Simulation summary

formula & space group & case & method & remark & result \\
\hline
LAO & No. 15 & - & r²SCAN, harmonic & - & lowest optical phonon at Γ (negative if imaginary) by r2SCAN 81 cm⁻¹; highest phonon at Γ without the LO shift by r2SCAN 907 cm⁻¹; lowest phonon among the waves that double the cell (negative if imaginary) by r2SCAN 59 cm⁻¹; most imaginary phonon (negative, or 0 if there is none) by r2SCAN 0 cm⁻¹; top of the phonon spectrum by r2SCAN 907 cm⁻¹; mean phonon frequency by r2SCAN 384 cm⁻¹ \\
double perovskite Ca$_2$ScSbO$_6$ & - & - & r²SCAN & - & shear modulus 95 GPa; Young's modulus 239 GPa \\
Cs2PtAs2 & Cmcm & - & r²SCAN & - & energy of formation -0.7 eV per atom \\
Ca$_2$GaSnN$_3$ & No. 11 & - & HSE & - & volume 15 Å³ per atom \\
Ag6MgMo10O33 & P1 & - & r²SCAN+U & - & net moment 0.0 μB per atom \\
ZnNiSb2S5 & Pbcm & - & r²SCAN+rVV10 & - & density 4.83 g/cm³; energy above competing phases 216 meV/atom; cohesive energy 3.36 eV/atom \\
ZnMo$_2$O$_7$ & No. 2 & - & HSE & - & calculated least direct gap 3.58 eV \\
IrSiO$_4$ & No. 65 & - & r²SCAN & - & volume 9 Å³ per atom \\
Nb$_2$Mn$_3$Al & No. 194 & - & r²SCAN+rVV10 & - & energy of formation -0.2 eV per atom \\
DyMn$_8$Si & No. 63 & - & r²SCAN & - & bulk modulus 74 GPa \\
BeB$_{10}$C$_4$ & No. 5 & (11$\bar{1}$) face & r²SCAN & may be polar & surface energy 2.6 J/m² \\
Cu3Au-type MnPd$_3$ & - & - & r²SCAN & the magnetic order is undecided & net moment 0.0 μB per atom \\
BiInWSe$_5$ & No. 14 & - & r²SCAN+rVV10 & - & calculated least direct gap 0.55 eV \\
Al$_2$O$_2$(CO$_3$) & No. 15 & - & r²SCAN+rVV10 & - & calculated least direct gap 5.51 eV \\
SrMg$_2$H$_6$ & No. 123 & - & the RPA on a reaction (on r²SCAN's orbitals) & - & energy to give off H2 by the RPA 0.88 eV per molecule \\
LiTi2N3 & Cmcm & - & r²SCAN & - & energy of formation -1.6 eV per atom \\
Y$_2$ZnNiSe$_5$ & No. 6 & - & r²SCAN+rVV10 & - & density 5.34 g/cm³; energy above competing phases 103 meV/atom; cohesive energy 4.58 eV/atom \\
FePd2Be3 & P4/mmm & - & r²SCAN & - & shear modulus 75 GPa; Young's modulus 196 GPa \\
ScZr3O3N3 & R-3 & - & r²SCAN & - & net moment 0.0 μB per atom \\
Bi2Mg8Te5 & C2 & (30-1) surface & r²SCAN+rVV10 & - & surface energy 0.5 J/m² \\
germania & No. 227 & - & DD-RSH-CAM with spin-orbit coupling & - & calculated excess of the least direct gap over the band gap by DD-RSH-CAM 0.19 eV \\
LiZn2CoMn2O8 & Cmc21 & - & r²SCAN+U & - & net moment 0.0 μB per atom \\
Na$_2$CuCoF$_7$ & No. 15 & transition: Néel & HSE06 fit to orders, Monte Carlo & - & Néel temperature by the fit to orders in HSE06 71 K \\
Mg$_3$GePo$_4$ & No. 221 & - & r²SCAN & - & net moment 0.0 μB per atom \\
Y2Rh3AuHg2 & Pmmm & - & r²SCAN+rVV10 & - & net moment 0.0 μB per atom \\
Fe$_3$GaO$_6$ & No. 46 & - & r²SCAN+U & - & shear modulus 72 GPa; Young's modulus 189 GPa \\
CaNi$_2$ & No. 191 & (11$\bar{2}$3) face, non-spin-polarized & r²SCAN & - & work function 3.3 eV \\
AgBi$_3$ & No. 156 & - & r²SCAN+rVV10 & - & volume 31 Å³ per atom \\
K$_4$CdSF$_4$ & No. 139 & - & HSE & - & calculated band gap 1.0 eV \\
Sc$_2$TiSi & No. 86 & - & r²SCAN & - & energy of formation -0.4 eV per atom \\
Zn$_3$InSi & No. 6 & - & r²SCAN & - & energy above competing phases 48 meV/atom; states at Fermi level 0.28 per eV per atom \\
Rh$_2$PdAlSi$_2$ & No. 19 & - & r²SCAN & - & volume 13 Å³ per atom \\